Computed values

crystal & symmetry & case & method & remark & result \\
\hline
interstitial O in amorphous Ga2O3 & - & charge 0, as a peroxide ion, with O bonded to Ga at 1.93 Å, Ga at 1.95 Å, and O bonded to Ga at 1.93 Å & r2SCAN & a learned potential made the glass & d(O–O) 1.498 Å; highest harmonic LVM wavenumber of the defect in a rigid host 852 1/cm; mean atoms-in-molecules (AIM) charge of that oxygen -0.71 e \\
OH-terminated amorphous InGaZnO$_4$ (6.9 OH nm⁻²) & - & surface In atom (bonded to 5 O; 4.2 Å below the adsorbate-free surface's top heavy atom) beside reacted SiCl4 (split into Cl3Si (on O) and Cl (on Ga)), surface concentration Γ = 0.86 nm⁻² & r2SCAN on r2SCAN+rVV10 geometries & one small patch, and a learned potential made the glass; the surface is metastable, as it has a lower form; other products may be lower & Bader atomic charge q(In) in the electronic ground state 1.88 e; q$_{Bader}$(In) with the core hole (hole charge included) 2.30 e \\
Ru(tmm)(CO)3 adsorbed on Ru(0001) precovered with 10.1 H per nm² & - & 1.59 nm² cell, tmm: trimethylenemethane & optB88-vdW//rev-vdW-DF2 & the same calculation in rev-vdW-DF2 missed its lab check on clean surfaces; an adsorbed state may be short-lived; the search may have missed a lower arrangement of the layer & adsorption energy E$_{ads}$ (negative = bound) -2.58 eV; change in E$_{ads}$ with respect to the pristine surface (positive = less strongly bound) 0.64 eV \\
a-Ga-Zn-O (cation ratio Ga:Zn = 2:1) & - & Ga atom (bonded to 5 O; to 4 O without the defect; 3.04 Å from the defect) at interstitial H (charge -1; as a hydroxyl; nearest metals Ga at 2.5 Å, Ga at 2.5 Å, Zn at 2.9 Å, Ga at 3.0 Å and Ga at 3.2 Å) & LAK on r2SCAN geometries & such values missed their lab check; a learned potential made the glass; metals trap two of the electrons, and in HSE06 such forms are almost never as stable as charge +1; includes a lasting rearrangement of the glass; the sign means little, as η is near 1 & C_Q(⁷¹Ga) -24.4 MHz \\
Si & Fd-3m & In on Si's site at the extrinsic stacking fault on (111), charge state 0, carrier included as in heavily doped material, relative to the bulk site & PBEsol on rescaled r2SCAN geometries (VASP) & not checked against measurements & E$_{seg}$ (cubic stacking, 1.2 Å from the fault midplane) -0.085 eV; site energy at 2.0 Å from the fault center (hexagonal stacking) -0.114 eV \\
SiCl$_4$ adsorbed on the Co/Si termination of CoSi$_2$(110) & - & - & optB88-vdW//rev-vdW-DF2 & the same calculation in rev-vdW-DF2 missed its lab check on binding energies & harmonic Gibbs free energy of adsorption at 10 Pa and 200 °C 0.64 eV; harmonic Gibbs free energy of adsorption at 10 Pa and 300 °C 0.87 eV; harmonic Gibbs free energy of adsorption at 10 Pa and 400 °C 1.09 eV \\
short-circuited TiN(111)/GaN(0001)/TiN(111) capacitor with a wurtzite film and N-terminated electrodes & - & 8 cation layers, mismatch taken up by straining the rock-salt TiN, abrupt interfaces, no domain walls & PBEsol with a finer k-mesh on r2SCAN+rVV10 geometries & the same calculation in HSE06 missed its lab check; the electrode is strained by up to 6.6%; an electrode reconstructed; sensitive to the k-mesh; in GaN, electron barriers came out too high and hole barriers too low & electron Schottky barrier height with polarization pointing away from the interface 0.78 eV; electron Schottky barrier height with polarization pointing toward the interface 0.78 eV; hole barrier height for polarization directed away from the interface 1.15 eV; φ$_{Bp}$ at the interface where P points from the film into the electrode 1.15 eV \\
(111) surface of TiN with a full oxygen overlayer where the next nitrogen layer would lie and hydrogen on every third oxygen atom & - & surface O atom (bonded to 3 Ti; accepting an H bond from F; 0.1 Å below the adsorbate-free surface's top heavy atom) beside reacted ClF3 (split into Cl (on Ti), 2 × F (on Ti) and HF (with H from the slab, with no bond to the surface)), surface concentration Γ = 1.08 nm⁻² & r2SCAN on r2SCAN+rVV10 geometries & an idealized termination; other products may be lower & Bader atomic charge q(O) in the electronic ground state -1.22 e; q$_{Bader}$(O) with the core hole (hole charge included) -0.80 e \\
the (210) twin boundary in C54 TiSi2 & - & with a the shortest axis and c the longest & RPBE & not checked against measurements & grain-boundary energy, γ$_{GB}$ 1.551 J m-2 \\
CH$_3$CN(ads) on Co(0001) & - & - & optB88-vdW//rev-vdW-DF2 & the same calculation in rev-vdW-DF2 missed its lab check & adsorption energy E$_{ads}$ (negative = bound) -1.65 eV; formation energy relative to CH$_4$(g), NH$_3$(g) and H$_2$(g) 1.65 eV \\
germanium–platinum neutral-atom pair in isolation & - & state: lowest found, ratio: interaction energy / unscreened nuclear repulsion energy & scalar-relativistic r2SCAN & not checked against measurements & screening function φ(0.35 Å) 0.0837; screening function φ(0.4 Å) 0.0655; screening function φ(0.45 Å) 0.0520; screening function φ(0.5 Å) 0.0414; screening function φ(0.6 Å) 0.0260; screening function φ(0.7 Å) 0.0168 \\
an isolated pair of neutral Ti and Mn atoms & - & lowest electronic state found, head-on collision, by centre-of-mass energy & scalar-relativistic CCSD(T) & not checked against measurements & internuclear separation at closest approach for E = 30 eV 1.092 Å; internuclear separation at closest approach for E = 100 eV 0.878 Å; internuclear separation at closest approach for E = 300 eV 0.689 Å; internuclear separation at closest approach for E = 1000 eV 0.505 Å; internuclear separation at closest approach for E = 3000 eV 0.3377 Å \\